[transition-state theory on rev-vdW-DF2//r²SCAN+rVV10] a-HfO2 with a surface OH coverage of 6.7 per nm², reaction O-H* + HfCl4 → O-HfCl3* + HCl at a full inhibitor layer of aniline (bound by aniline + OH* → C6H6N* + H2O; 4.2 per nm²), less one molecule per cell,, at a gas pressure of 10 Pa, in a 1.19 nm² simulation cell (remark: not checked against measurements; from a constrained structure, not a true saddle; one patch of a glass that a learned potential made; the top may be a constrained point on the way into the layer; with estimated vibrations): Arrhenius activation energy for reaction from the adsorbed state (250 °C) = 0.39 eV, log k (base 10, k in s⁻¹) for the surface reaction from the adsorbed state at 250 °C = 9.7, log10 of the reaction probability at 250 °C = -4.4
[scalar-relativistic MP2] neutral F atom interacting with a neutral Zr atom in vacuum, lowest state found, impact parameter b = 0, vs. E_cm (remark: not checked against measurements): minimum approach distance at an energy of 1000 eV = 0.4495 Å
[DD-r²SCAN] wurtzite GaN (P63mc), P on N's site next to interstitial H, in its lowest form at each charge (remark: not checked against measurements): lowest principal value of the elastic dipole tensor for q = -1, E_F = E_VBM (positive = expansive) = 21.2 eV, P_2 (principal elastic dipole components ordered P_1 ≤ P_2 ≤ P_3, positive = expansive), q = -1, E_F = E_VBM = 21.5 eV, largest elastic dipole eigenvalue at charge -1, Fermi energy at the valence-band maximum (positive if the lattice expands) = 28.3 eV
[ωB97M-V//ωB97X-D3(BJ)] gas-phase dissociation BMe(AsH3)⁺ → BMe + AsH3⁺ (remark: not checked against measurements): ΔE of dissociation at 0 K = 3.15 eV
[HSE06 on r²SCAN geometries] reduced-density amorphous InGaZnO4 (ρ = 5.53 g cm⁻³), O atom (bonded to 1 In, 1 Ga and 1 Zn; 2.68 Å from the defect) at an O vacancy holding one H (charge -1; as H on metal; the missing O was bonded to 1 In, 1 Ga and 2 Zn; nearest metals Ga at 1.9 Å, Zn at 2.0 Å, In at 2.2 Å, Zn at 2.7 Å and Ga at 3.5 Å) (remark: such values missed their lab check; a learned potential made the glass; it may ionize in a larger cell; metals trap two of the electrons, and in HSE06 such forms are almost never as stable as charge +1): oxygen-17 quadrupolar coupling C_Q = 5.92 MHz
[transition-state theory on ωB97M-V//r²SCAN+rVV10] a-SiO2 with a surface OH coverage of 4.1 per nm², reaction O-H* + HfCpCl3 → O-Hf(C5H5)Cl2* + HCl (HfCpCl3 = trichloro(cyclopentadienyl)hafnium) at a full inhibitor layer of bis(dimethylamino)dimethylsilane (bound by SiMe2(NMe2)2 + H* → SiC4H12N* + C2H7N; 2.1 per nm²), less one molecule per cell,, at a gas pressure of 10 Pa, in a 1.45 nm² simulation cell (remark: not checked against measurements; one patch of a glass that a learned potential made; the reference layer relaxed to a lower form; the slab has a lower form; with estimated vibrations): Arrhenius activation energy for reaction from the adsorbed state (250 °C) = 0.55 eV, log k (base 10, k in s⁻¹) for the surface reaction from the adsorbed state at 250 °C = 7.3, log10 k_r (reverse reaction, k_r in s⁻¹) at 250 °C = 8.2, activation energy from the local Arrhenius slope for gaseous product desorption at 250 °C = 0.22 eV, lg(k_des/s⁻¹) for gaseous product desorption, T = 250 °C = 12.4, log10 of the reaction probability at 250 °C = -3.8
[scalar-relativistic r²SCAN] neutral Si atom interacting with a neutral Zn atom in vacuum, lowest-energy state found, separate α and β spatial orbitals: number of spin-up minus spin-down electrons with the atoms 0.25 Å apart = 0.00, number of spin-up minus spin-down electrons with the atoms 0.3 Å apart = 0.00, number of spin-up minus spin-down electrons with the atoms 0.35 Å apart = 0.00, number of spin-up minus spin-down electrons with the atoms 0.4 Å apart = 0.00, number of spin-up minus spin-down electrons with the atoms 0.45 Å apart = 0.00, number of spin-up minus spin-down electrons with the atoms 0.5 Å apart = 0.00
[DD-r²SCAN] 4H-silicon carbide, interstitial Ag, spin magnetic moments of 1 and 0 μB in charge states 0 and -1, respectively, metastable in charge state -1 (remark: one charge is never the lowest (negative U); such values missed their lab check): vertical emission energy for radiative capture of an electron by the defect in charge state 0 = 0.27 eV, E_abs for electron photoemission to the conduction band from q = -1 (vertical) = 1.26 eV, vertical emission energy for radiative capture of a hole by the defect in charge state -1 = 2.25 eV, vertical photoionisation energy for hole release from charge state 0 = 3.23 eV